Simulation summary

1. 2H-AlN, defect pair of a nitrogen vacancy and a scandium-on-aluminum substitution, charge +2, spin 1/2, about Cs symmetry, nucleus: Al with 3 N at 1.82 to 1.84 Å, 3.43 Å from the atom with the most spin: DD-PBE0 on HSE06 geometries (remark: the isotropic part lacks core polarization) ²⁷Al isotropic hyperfine coupling constant -8.27 MHz, ²⁷Al dipolar hyperfine coupling b (A_∥ = a_iso + 2b) 1.84 MHz